First-principles data

According to r²SCAN, L10 NiCu (P4/mmm) has a transparency bandwidth above the lowest plasmon energy of 0.00 eV, an energy width of the hyperbolic regime of 0.00 eV, a CIELAB chroma of 3, a lightness in CIE L*a*b* colour space of 82, a redness (a*) of 0.00 and a colour coordinate b* of 3.
At the r2SCAN+rVV10 level, Ba<sub>7</sub>Bi<sub>8</sub>O<sub>24</sub> (R32) shows a transparency bandwidth above the lowest plasmon energy of 0.61 eV, an energy width of the hyperbolic regime of 0.00 eV, a CIELAB chroma of 20, a lightness in CIE L*a*b* colour space of 33, a redness (a*) of -10 and a colour coordinate b* of -18.
At the r²SCAN level, NaCl-type ScSe shows a transparency bandwidth above the lowest plasmon energy of 0.00 eV, an energy width of the hyperbolic regime of 0.00 eV, a CIELAB chroma of 70, a lightness in CIE L*a*b* colour space of 73, a redness (a*) of 6 and a colour coordinate b* of 70.
According to r²SCAN, Ba<sub>2</sub>V<sub>2</sub>O<sub>5</sub> (P4/mmm) has a transparency bandwidth above the lowest plasmon energy of 0.31 eV, an energy width of the hyperbolic regime of 0.51 eV, a CIELAB chroma of 11, a lightness in CIE L*a*b* colour space of 47, a redness (a*) of -3 and a colour coordinate b* of -11.